Computed values

## amorphous SiO2 with 4.1 OH per nm², reaction (O)2Al(OiPr)* + H2O → (O)2Al(OH)* + iPrOH (co-reactant's ligand exchange; following O-H* + AlMe2(OiPr) → O-AlMe(OiPr)* + CH4 and then O-H* + O-AlMe(OiPr)* → (O)2Al(OiPr)* + CH4; the grafted Al is bonded to two O, one OH and one Si of the surface), 1.45 nm² cell
HSE06-D3(BJ)//r2SCAN+rVV10 with a ωB97M-V cluster correction results
remark: r2SCAN+rVV10 missed its lab check on barriers; one patch of a glass that a learned potential made
forward barrier from the adsorbed state: 0.46 eV
transition-state energy relative to the separated reactants: -0.79 eV
backward activation energy from the adsorbed product complex: 0.77 eV
largest energy rise from any state to any later state along the reaction coordinate, including product desorption: 1.85 eV

## bare AlN (101̄0) surface, reaction PH3(g) → PH2* + H* (dissociative adsorption; PH2 goes to the Al atom and H to the N atom) at two bonded surface atoms (bare Al and bare N), 1.23 nm² cell
HSE06-D3(BJ)//r2SCAN+rVV10 results
remark: r2SCAN+rVV10 missed its lab check on barriers
forward barrier from the adsorbed state: 0.87 eV
transition-state energy relative to the separated reactants: -0.41 eV
backward energy barrier: 2.26 eV

## bare ZrN(100) surface, etch step XeF2(g) → 2 F (each on 1 Zr) + Xe (near the surface, with no covalent bond to it) (XeF2 breaking its Xe-F bond), 1.36 nm² cell
r2SCAN+rVV10 results
remark: not checked against measurements; no saddle was found
activation energy referenced to the starting configuration of the path: 0.00 eV

## otherwise H-passivated Ge(001)-2×1 surface, reaction I* + H* → HI(g) (recombinative desorption) at neighbouring atoms of two dimers in one row (Ge-I and Sn-H), 2.56 nm² cell
HSE06-D3(BJ)//r2SCAN+rVV10 results
remark: r2SCAN+rVV10 missed its lab check on barriers; no saddle was found
forward reaction barrier, Ea,fwd: 2.37 eV

## H-precovered InN(0001), reaction site excepted, reaction H2O(g) + C2H5* → OH* + C2H6(g) (exchange with a surface group; the molecule's H atom bonds to the surface group's C atom, and the rest of the molecule stays on the surface) at a surface In atom, H on three top atoms in four, a neighbouring In bears H, 1.30 nm² cell
HSE06-D3(BJ)//r2SCAN+rVV10 results
remark: not checked against measurements
Ea (relative to the adsorbed state): 0.95 eV
transition-state energy relative to the separated reactants: -0.16 eV
backward barrier from the adsorbed products: 0.87 eV

## hydroxylated α-Al₂O₃(0001), with 15.3 bridging OH per nm², reaction O-H* + SiMe4 → O-SiMe3* + CH4 (first ligand exchange), 1.37 nm² cell
r2SCAN+rVV10 results
remark: this method missed its lab check on barriers
forward barrier from the adsorbed state: 2.36 eV
transition-state energy relative to the separated reactants: 1.92 eV
backward activation energy from the adsorbed product complex: 1.72 eV
largest energy rise from any state to any later state along the reaction coordinate, including product desorption: 2.36 eV

## otherwise clean GaAs(001)-β2(2×4), reaction Al(CH3)2* → AlCH3* + CH3* (decomposition of an adsorbed fragment; the group's CH3 moves to a surface Ga atom that is two bonds from its site, and its Al atom bonds to a surface As atom that is bonded to its site) at a threefold atom at the trench's edge and the dimer atom that it bears (Ga-CH3 and As-Al(CH3)2), 2.55 nm² cell
ωB97M-V//r2SCAN+rVV10 results
remark: r2SCAN+rVV10 missed its lab check on barriers; the surface rearranged as it relaxed
forward reaction barrier, Ea,fwd: 1.09 eV
activation energy for the back reaction: 0.54 eV

## 2×1-reconstructed Si(100) surface with each dimer atom capped by a single hydrogen atom, reaction Si-H* + Al(NMe2)3 → Si-Al(NMe2)2* + HNMe2 (ligand exchange on a hydrogen-ended surface), 1.18 nm² cell
HSE06-D3(BJ)//r2SCAN+rVV10 with a ωB97M-V cluster correction results
remark: not checked against measurements
forward barrier from the adsorbed state: 0.93 eV
transition-state energy relative to the separated reactants: 0.22 eV
backward activation energy from the adsorbed product complex: 1.64 eV
largest energy rise from any state to any later state along the reaction coordinate, including product desorption: 1.43 eV